compound  symmetry  system  theory  remark  result
CH₃NCH₂* → CH₂NCH₂* + H* on the Si-terminated NiSi₂(111) surface  -  -  r2SCAN+rVV10//rev-vdW-DF2  the same calculation in rev-vdW-DF2 missed its lab check  transition-state energy relative to the adsorbed reactant 0.78 eV; TS energy vs. gas-phase reactant -0.71 eV
Σ83 (119)[1-10] symmetric tilt grain boundary in rock-salt TiN  -  -  LAK + Landauer transport  the same calculation in r2SCAN missed its lab check on pure metals' clean boundaries  areal resistance 1.70 fΩ m²; average probability of electron reflection 66.2 %; Landauer conductance per unit area 0.3890 ×10¹⁵ S/m²
beta-Si3N4  P63/m  interstitial O, charge +1, spin 1/2, about C1 symmetry, nucleus: N with 3 Si at 1.75 Å, 2.72 Å from the atom with the most spin  r2SCAN on HSE06 geometries  -  e²Qq/h (¹⁴N) -1.71 MHz; net spin within the atom's Voronoi cell 0.075 electrons
bare α-Al2O3(0001)  -  Ta atom (bonded to 5 Cl, and to 3 O of the surface) of intact adsorbed TaCl5, coverage 0.73 per nm²  r2SCAN ΔSCF on r2SCAN+rVV10 geometries  not checked against measurements; less sure for a transition metal in a compound  Ta 4f7/2 initial-state shift vs. Ta bound to 5 Cl in TaCl₅(g) -0.02 eV
PtGa  P2₁3  relaxed using the r2SCAN functional  LAK  -  ρ₀ × λ, isotropic constant electron mean free path 27.4 ×10⁻¹⁶ Ω m²
ZrO₂:(Gd,F) in the polar Pca2₁ phase, 12.5% cation-site Gd and 6.25% anion-site F  -  no applied stress, one SQS realization with cell contents Zr₂₈Gd₄O₆₀F₄  r2SCAN+rVV10  -  εr^S (static, mean) 24.3; εaa(0) at fixed strain, a being the long axis 20.9; low-frequency dielectric constant along [010], clamped cell 25.3; static dielectric constant along the polar c axis at fixed strain 26.6
Ru adatom on Os₂Al₃-structured Ru₂Al₃(110) with mixed Al–Ru termination  -  bulk-truncated surface  RPBE  the same calculation in r2SCAN missed its lab check on pure metals' adatoms; its lowest form is Ru on Al's site plus Al adatom; uses lower magnetic states in which it wasn't relaxed; this ideal face wouldn't be stable in equilibrium  migration barrier along [1̄10] 0.92 eV; activation energy for diffusion along [1̄10] (formation + migration), stoichiometric crystal at 300 °C 2.38 eV; barrier height for diffusion in the [1̄10] direction (lowest metastable state on the path taken as zero) 0.37 eV; E‡ for migration parallel to [1̄10], relative to the unreconstructed defect configuration 0.50 eV; migration energy Em for motion across [1̄10] 1.16 eV; E_f + Em, diffusion ⊥ [1̄10], stoichiometric, 300 °C 2.62 eV
4H-silicon carbide  P6₃mc  P_Si-Cᵢ complex, 4H polytype, charge -1, C1 but nearly Cs symmetry, local vibrational mode: the 3rd highest of 3, in a phonon gap  PBEsol at r2SCAN's lattice  its lab check passed, but had no case like this  harmonic frequency ω 648 cm^-1
a-SiO₂ surface at a coverage of 4.1 OH/nm²  -  band of the O-H stretch of hydrogen-bonded OH bonded to Si (the higher in wavenumber of 2 such; one mode per cell) at the reacting site before the step O-SiHCl2* + H2O → O-SiHCl(OH)* + HCl (earlier: SiHCl3 binds at O-H and loses Cl as HCl), lateral cell size 1.5 nm²  DFT (PBEsol)  not checked against measurements; one small patch, and a learned potential made the glass  integrated IR absorption intensity per cell, polarised along the surface normal 19 km/mol
a-InGaZnO (In:Ga:Zn = 1:4:1)  -  Ga atom (bonded to 4 O; 2.34 Å from the defect) at an O vacancy holding one H (charge -1; as H on metal; the missing O was bonded to 3 Ga; nearest metals Ga at 1.5 Å, Ga at 1.6 Å, Ga at 2.1 Å, Ga at 2.7 Å and Ga at 3.4 Å)  r2SCAN meta-GGA  such values missed their lab check; a learned potential made the glass; metals trap two of the electrons, and in HSE06 such forms are almost never as stable as charge +1  ⁷¹Ga C_Q -20.2 MHz; EFG tensor asymmetry 0.51
acetic acid adsorbed on bare bixbyite Y2O3(111)  -  coverage 0.52 per nm², reacted: split into C2H3O2 (on Y) and H (on O), 1 O-H bond opened  HSE06-D3//r2SCAN+rVV10  other products may be lower  reactive adsorption energy from the gas (negative if exothermic) -3.46 eV
the aqueous cleavage of the Ga-As bond of Ga(OH)2(H2O)-AsH2 (a cluster model of GaAs) by acid hydrolysis with H3O⁺  -  4 further explicit waters, etchant at 1 mol/L, hydrolysis  PBE0-D3(BJ)/SMD//B3LYP-D4  this method missed its lab check; no saddle was found, so a constrained structure stands in for it; in ωB97M-V/SMD it lies below a neighboring minimum, so is no barrier from that side; includes the metal's uptake of water; the metal may hold too few waters  Gibbs energy at 25 °C of the second transition state, where the gallium–arsenic bond breaks, referenced to infinitely separated reactants 5.5 kJ mol⁻¹
NbPdSi  Pnma  r²SCAN meta-GGA geometry, axes labelled c, a, b from longest to shortest  LAK + Boltzmann transport with a constant relaxation time  the same calculation in r2SCAN missed its lab check on Hall coefficients for a constant mean free path  weak-field ordinary Hall coefficient at 295 K with the magnetic field along the a axis -4.22 ×10⁻¹⁰ m³/C; ordinary Hall coefficient for B ∥ b and ωcτ ≪ 1 at 295 K (RH < 0 for electrons) -6.20 ×10⁻¹⁰ m³/C; initial slope dρ_H/dB of the ordinary Hall resistivity at 295 K for B ∥ c (negative if electron-like) -2.68 ×10⁻¹⁰ m³/C; orientationally averaged weak-field ordinary Hall coefficient at 295 K -4.37 ×10⁻¹⁰ m³/C
adsorbed Ta(NH₂)I₂ on ε-TaN(101̄1) (N termination)  -  -  r2SCAN+rVV10//rev-vdW-DF2  the same calculation in rev-vdW-DF2 missed its lab check; some starts fell apart, so it may be short-lived  ΔEf [Ta(s), HI(g), NH₃(g), H₂(g) reference] -5.77 eV
lithium niobate (LiNbO₃)  R3c  LiNbO₃-type phase, stretched in the [101̄1] direction under uniaxial stress conditions  r2SCAN meta-GGA  the structure may change to another form before the highest stress; on a k-mesh that may miss the band edges; past the first instability in r2SCAN  calculated bandgap under a tensile strain of 10% 3.94 eV; calculated bandgap under a tensile strain of 11.2% 3.92 eV; calculated bandgap under a tensile strain of 12.5% 3.91 eV; calculated bandgap under a tensile strain of 15% 3.95 eV; calculated bandgap under a tensile strain of 17.5% 4.00 eV; calculated bandgap under a tensile strain of 20% 4.10 eV
pristine β-Ga₂O₃(010)  -  reaction Ga* + CH3OH(g) → Ga(OCH3)* + H* (on O) at a top Ga atom (originally bonded to 3 O), lateral cell area of 1.37 nm²  r2SCAN+rVV10  not checked against measurements; the surface is metastable, as it has a lower form  reaction energy of the ligand's uptake -2.88 eV